{"compound": "oxygen vacancy occupied by two hydrogen atoms in low-density amorphous InGaZnO4 (4.75 g/cm³)", "system": "average over sites", "method": "HISS", "remark": "a learned potential made the glass; not checked against measurements", "ΔE_r per H, empty vacancy (charge 0) + H2(g) → filled vacancy (charge 0), Fermi level at the conduction-band minimum, negative = exothermic [eV]": 0.00}